CH3C(CH2)NH2* → CH2C(CH2)NH2* + H* on the Si-terminated NiSi2(111) surface by RPBE//rev-vdW-DF2 (remark: not checked against measurements) => reaction energy with each species adsorbed separately -0.12 eV
wurtzite AlN co-doped with Ca (8.33% of cation sites) and Ti (8.33% of cation sites), (0001) film, +2% biaxial strain, one Al40Ca4Ti4N48 SQS, single-domain by DFT (r2SCAN) (remark: the same calculation in r2SCAN+rVV10 missed its lab check) => clamped-film piezoelectric coefficient d33,f along the film normal 8.48 pm/V
amorphous mixed oxide of indium, gallium and zinc in the atomic proportions 1:1:4, O atom (bonded to 1 Ga and 3 Zn; 2.98 Å from the defect) at interstitial H (charge -1; as H on metal; nearest metals Ga at 1.6 Å, In at 2.2 Å, Zn at 2.5 Å, In at 3.4 Å and Ga at 3.5 Å) by DFT (r2SCAN) (remark: not checked against measurements; a learned potential made the glass; usually not the lowest form at this charge; includes a lasting rearrangement of the glass; without the cell's charged background, about 0.2 eV higher per unit of positive charge; with the core hole its sign may differ) => O 1s binding energy shift in the initial-state approximation, relative to the O mean in the pristine film -0.03 eV, O 1s binding energy shift in the initial-state approximation, relative to the same atom without the defect -0.01 eV
clean (110) surface of RuAl, C atom (in C11H22HfN3; bonded to H and 2 C) of reacted HfCp(NMe2)3 (split into C11H22HfN3 (on Al and Ru) and H (on Ru)), adsorbate coverage of 1.00 per nm² by RPBE ΔSCF on r²SCAN+rVV10 geometries (remark: not checked against measurements; other products may be lower) => core-level C 1s binding-energy shift (relative to C bonded to H, 2 C and Hf in gaseous HfCp(NMe2)3, after adding the adsorbate-free surface's work function) -1.46 eV